DFT results

Crystal & Space group & Case & Theory & Remark & Result \\
\hline
Pb4S3Se & P21/m & (010) surface, 4.2 Å film & DFT (LDA) & doubtful: it includes the strain energy of another functional's geometry & E_surf 0.34 J m⁻² \\
Rb2NaRuF6 & #225 & (110) facet, t_film = 12.0 Å & DFT-HSE06 & - & max. atomic spin moment ms 0.736 Bohr magnetons \\
BaRh6Si4 & #187 & Ga_Si center (9-fold site), sublattice concentration 1/12 & PET-OMAD-S (machine-learned potential) & - & ΔE_sub 1.39 eV \\
CaMgIn & #139 & Cd_Mg center, sublattice concentration 1/10 & OFR2 & doubtful: it includes the strain energy of another functional's geometry & ΔE_sub -0.12 eV \\
In2BiSbO4 & #10 & - & DFT-r2SCAN & - & mixing enthalpy with respect to R-3m InBiO2 and R-3m InSbO2 -4.372 meV per atom \\
AuAgPd2In2 & #8 & - & PET-MAD-S 1.6 (machine-learned potential) & - & average volume per atom 17.5 Å3/atom \\
SrRu2BGe2 & #123 & - & DFT-HSE06 & - & electronic DOS in a window of about ±0.4 eV centered on the Fermi energy 0.269 states/eV per atom \\
Y2NiF8 & #12 & (110) facet, t_film = 5.5 Å & DFT-PBEsol & - & valence band maximum below the vacuum level 4.70 eV \\
SrLaAgIn & - & (110) film, about 8 Å thick, with Ga for the outermost In & optB86b-vdW & - & calculated electronic band gap 0.00 eV \\
HfSnPt2Se8 & P2/m & V substituting for Hf, 1 in 4 & DD-r2SCANH & - & calculated largest energy gap near the Fermi level 0.431 eV; max. atomic spin moment ms 1.923 Bohr magnetons \\
V2TiMoO8 & Immm & - & CHGNet 0.3.0 (machine-learned potential) & - & shear modulus (VRH average) 57.54 GPa; modulus of elasticity (Hill average) 156.3 GPa; Poisson's ratio (Hill) 0.358; polycrystalline longitudinal sound velocity 7.384 km/s; S-wave velocity of the polycrystalline material 3.472 km/s; θD from the mean sound velocity 525.8 K \\
FrTl2In & #11 & Tl_i^× center, 32-site supercell & SG4 & - & electronic DOS in a window of about ±0.4 eV centered on the Fermi energy 0.478 states/eV per atom \\
LaTiIr2Ga & #119 & (100) facet, t_film = 4.1 Å & DFT-r2SCAN & - & work function 3.55 eV \\
Pt3SSe3Te2 & P1 & I substituting for Te (site 1 of 2), 1 in 8 & OFR2 & - & electronic DOS in a window of about ±0.4 eV centered on the Fermi energy 0.330 states/eV per atom \\
YVO3 & Pnma & (001) surface, 7.8 Å film & DFT-HSE06 & doubtful & electron affinity 2.25 eV \\
Zn4SSeTe2 & #82 & - & DFT-HSE06 & - & calculated largest energy gap near the Fermi level 2.338 eV; calculated energy of the lowest unoccupied state relative to the highest occupied state 2.338 eV \\